gas-phase dissociation MoCl3(NEtMe)⁻ → MoCl2(NEtMe) + Cl⁻ / ωB97M-V//ωB97X-D3(BJ) (remark: not checked against measurements) / dissociation energy (T = 0 K): 2.03 eV
gas-phase dissociation SiH2(NMe3)⁺ → SiH2⁺ + NMe3 / ωB97M-V//ωB97X-D3(BJ) (remark: not checked against measurements) / dissociation energy (T = 0 K): 3.76 eV
the gas-phase dissociation RhHF2⁺ → RhHF + F⁺ / ωB97M-V//ωB97X-D3(BJ) (remark: not checked against measurements) / dissociation energy (T = 0 K): 10.49 eV
gas-phase dissociation GaCl3(NMe3)⁺ (in loosely held pieces) → GaCl3 + NMe3⁺ / ωB97M-V//ωB97X-D3(BJ) (remark: not checked against measurements) / dissociation energy (T = 0 K): 0.30 eV
F atom loss from gas-phase PtF6⁻ to give PtF5⁻ / ωB97M-V//ωB97X-D3(BJ) (remark: not checked against measurements; far from the other functionals) / dissociation energy (T = 0 K): 3.08 eV
InH2(AsH3)⁺ → H⁺ + InH(AsH3) in the gas phase / ωB97M-V//ωB97X-D3(BJ) (remark: not checked against measurements) / dissociation energy (T = 0 K): 9.15 eV
gas-phase dissociation IrCp(NMe3)⁺ (rearranged) → Ir(NMe3)⁺ (rearranged) + Cp / ωB97M-V//ωB97X-D3(BJ) (remark: not checked against measurements) / dissociation energy (T = 0 K): 4.13 eV
gas-phase reaction Te(CF3)Cl⁻ → Te(CF3) + Cl⁻ / ωB97M-V//ωB97X-D3(BJ) (remark: not checked against measurements) / dissociation energy (T = 0 K): 1.00 eV
reaction HCOCl⁺(g) → CHCl⁺(g) + O(g) / ωB97M-V//ωB97X-D3(BJ) (remark: not checked against measurements) / dissociation energy (T = 0 K): 5.55 eV
the gas-phase dissociation SiF2(NHMe)⁺ → SiF(NHMe) + F⁺ / ωB97M-V//ωB97X-D3(BJ) (remark: not checked against measurements) / dissociation energy (T = 0 K): 14.57 eV
F atom loss from gas-phase IrOF⁻ to give IrO⁻ / ωB97M-V//ωB97X-D3(BJ) (remark: not checked against measurements) / dissociation energy (T = 0 K): 5.73 eV
the gas-phase dissociation ReOCl2⁻ → ReCl2⁻ + O / ωB97M-V//ωB97X-D3(BJ) (remark: not checked against measurements) / dissociation energy (T = 0 K): 5.98 eV
gas-phase reaction CHFI⁻ → CHF + I⁻ / ωB97M-V//ωB97X-D3(BJ) (remark: not checked against measurements) / dissociation energy (T = 0 K): 0.64 eV
gas-phase dissociation RuMeCl2⁻ → RuCl2⁻ + CH3 / ωB97M-V//ωB97X-D3(BJ) (remark: not checked against measurements) / dissociation energy (T = 0 K): 1.75 eV
the gas-phase dissociation RuCp(allyl)(CO)⁺ → RuCp(allyl) + CO⁺ / ωB97M-V//ωB97X-D3(BJ) (remark: not checked against measurements) / dissociation energy (T = 0 K): 8.98 eV
gas-phase dissociation ZnEt(NEtMe)⁺ → ZnEt⁺ + NEtMe / ωB97M-V//ωB97X-D3(BJ) (remark: not checked against measurements) / dissociation energy (T = 0 K): 2.73 eV
gas-phase dissociation MoCp(NO)⁺ → Mo(NO) + Cp⁺ / ωB97M-V//ωB97X-D3(BJ) (remark: not checked against measurements; spin-contaminated) / dissociation energy (T = 0 K): 5.53 eV
reaction SnCl(NH2)⁺(g) → Sn(NH2)⁺(g) + Cl(g) / ωB97M-V//ωB97X-D3(BJ) (remark: not checked against measurements) / dissociation energy (T = 0 K): 1.65 eV
gas-phase dissociation GeCl2(SMe2)⁻ (in loosely held pieces) → GeCl(SMe2) + Cl⁻ / ωB97M-V//ωB97X-D3(BJ) (remark: not checked against measurements) / dissociation energy (T = 0 K): 1.45 eV
gas-phase dissociation Ge(CH2SiMe3)Cl3⁺ → Ge(CH2SiMe3)Cl2⁺ + Cl / ωB97M-V//ωB97X-D3(BJ) (remark: not checked against measurements) / dissociation energy (T = 0 K): 1.58 eV
gas-phase dissociation Fe(dmbd)(CO)2⁺ → Fe(dmbd)(CO) + CO⁺, dmbd: 2,3-dimethylbutadiene / ωB97M-V//ωB97X-D3(BJ) (remark: not checked against measurements; a ground state's spin is unsure; spin-contaminated) / dissociation energy (T = 0 K): 8.92 eV
gas-phase reaction AsOF2⁻ → AsF2 + O⁻ / ωB97M-V//ωB97X-D3(BJ) (remark: not checked against measurements) / dissociation energy (T = 0 K): 5.93 eV
IrH(PF3)⁺ → H⁺ + Ir(PF3) in the gas phase / ωB97M-V//ωB97X-D3(BJ) (remark: not checked against measurements; includes a large, rough spin-orbit shift) / dissociation energy (T = 0 K): 8.28 eV
the gas-phase dissociation Te(OH)(OMe)⁺ → Te(OH) + OCH3⁺ (rearranged) / ωB97M-V//ωB97X-D3(BJ) (remark: not checked against measurements) / dissociation energy (T = 0 K): 1.33 eV
the gas-phase dissociation SnH2Me⁻ → SnH2⁻ + CH3 / ωB97M-V//ωB97X-D3(BJ) (remark: not checked against measurements) / dissociation energy (T = 0 K): 2.30 eV
the gas-phase dissociation TaCl5(PMe3)⁺ → TaCl5 + PMe3⁺ / ωB97M-V//ωB97X-D3(BJ) (remark: not checked against measurements) / dissociation energy (T = 0 K): 0.35 eV
gas-phase dissociation CrMe2⁺ (rearranged) → CrMe⁺ + CH3 / ωB97M-V//ωB97X-D3(BJ) (remark: not checked against measurements) / dissociation energy (T = 0 K): 2.95 eV
dissociation of SnCl(OH)⁺ into SnCl and OH⁺ in the gas phase / ωB97M-V//ωB97X-D3(BJ) (remark: not checked against measurements) / dissociation energy (T = 0 K): 7.18 eV
dissociation of SbCl2(NCO)⁺ into SbCl2 and NCO⁺ in the gas phase / ωB97M-V//ωB97X-D3(BJ) (remark: not checked against measurements) / dissociation energy (T = 0 K): 4.75 eV
gas-phase dissociation AlMe2(NHMe)⁻ → AlMe(NHMe) + CH3⁻ / ωB97M-V//ωB97X-D3(BJ) (remark: not checked against measurements; the ion is at best metastable) / dissociation energy (T = 0 K): 3.23 eV
reaction PS2⁺(g, rearranged) → PS⁺(g) + S(g) / ωB97M-V//ωB97X-D3(BJ) (remark: not checked against measurements) / dissociation energy (T = 0 K): 2.66 eV
gas-phase dissociation HfCl2(OEt)⁻ → HfCl2 + OEt⁻ / ωB97M-V//ωB97X-D3(BJ) (remark: not checked against measurements) / dissociation energy (T = 0 K): 4.47 eV